- CaLaPt$_4$ [F$\bar{4}$3m]: r2SCAN principal component of the electric field gradient at the platinum site -24.2 ×10²¹ V/m², EFG asymmetry (Pt) 0.00
- CaPdAgAu [I$\bar{4}$m2]: r2SCAN principal component of the electric field gradient at the gold site 18.9 ×10²¹ V/m², EFG asymmetry (Au) 0.00
- BiHfIrO6 [P-31c]: r2SCAN principal component of the electric field gradient at the hafnium site 11.5 ×10²¹ V/m²
- CaIrF$_5$ [C2/c]: r2SCAN principal component of the electric field gradient at the iridium site -22.7 ×10²¹ V/m², EFG asymmetry (Ir) 0.75
- C$_{16}$H$_{16}$HgN$_2$O$_8$S$_2$ [P$\bar{1}$]: r2SCAN+rVV10 principal component of the electric field gradient at the nitrogen site -0.30 ×10²¹ V/m², EFG asymmetry (N) 0.44, magnitude of the N quadrupole coupling constant 0.151 MHz, principal component of the electric field gradient at the mercury site -43.8 ×10²¹ V/m², EFG asymmetry (Hg) 0.58
- Fe$_2$Pt$_8$Au [C2/m]: r2SCAN principal component of the electric field gradient at the gold site -4.12 ×10²¹ V/m², EFG asymmetry (Au) 0.21, magnitude of the Au quadrupole coupling constant 54.5 MHz, maximum gold nuclear quadrupole resonance (NQR) frequency 27.5 MHz
- Y$_4$AuGa$_3$ [Pmm2]: r2SCAN principal component of the electric field gradient at the gold site -19.6 ×10²¹ V/m², EFG asymmetry (Au) 0.83, magnitude of the Au quadrupole coupling constant 259 MHz, maximum gold nuclear quadrupole resonance (NQR) frequency 144 MHz
- CsAuS$_3$ [C2/c]: r2SCAN+rVV10 principal component of the electric field gradient at the gold site -56.0 ×10²¹ V/m², EFG asymmetry (Au) 0.15